Computed values

When Sc4Zn3Al (space group R-3m) is calculated with r²SCAN, the d_NN(Sc–Zn) is 2.84 Å and the d_NN(Sc–Al) is 2.91 Å. We ran r²SCAN on Ni3ZnGa2 (space group P4/mmm, #123) and found that its d_NN(Ni–Ga) is 2.45 Å and its d_NN(Ni–Zn) is 2.51 Å. We ran r²SCAN on La6RhIr3 (space group P21/m, #11) and found that its d_NN(La–Ir) is 2.80 Å and its d_NN(La–Rh) is 2.87 Å. When EuScO3 (space group Pnma, #62) is calculated with r²SCAN, the d_NN(Sc–O) is 2.09 Å and the d_NN(Eu–O) is 2.27 Å. We ran r2SCAN+U on CoCr2GeO6 (space group R3, #146) and found that its d_NN(Ge–O) is 1.86 Å, its d_NN(Cr–O) is 1.96 Å and its d_NN(Co–O) is 2.00 Å. When VIr (space group Cmmm, #65) is calculated with r²SCAN, the d_NN(V–Ir) is 2.54 Å and the closest V–V contact distance is 2.59 Å. When Cs2ZnCrS4 (space group Fddd, #70) is calculated with r2SCAN+rVV10, the d_NN(Cr–S) is 2.19 Å, the d_NN(Zn–S) is 2.32 Å and the d_NN(Cs–S) is 3.54 Å. When Sc3Ni8Ga (space group R3m) is calculated with r²SCAN, the closest Ni–Ni contact distance is 2.38 Å, the d_NN(Ni–Ga) is 2.70 Å and the d_NN(Sc–Ni) is 2.72 Å. When KLiPu2Cl8 (space group P2/m, #10) is calculated with r2SCAN+U, the d_NN(Li–Cl) is 2.57 Å, the d_NN(Pu–Cl) is 2.68 Å and the d_NN(K–Cl) is 3.02 Å. When Sc6NiSn2 (space group P-62m, #189) is calculated with r²SCAN, the d_NN(Sc–Ni) is 2.61 Å and the d_NN(Sc–Sn) is 3.04 Å. When FeCo (space group Cm, #8) is calculated with r²SCAN, the d_NN(Fe–Co) is 2.43 Å. We ran r²SCAN on Ag6Al5 (space group P-1, #2) and found that its d_NN(Ag–Al) is 2.72 Å.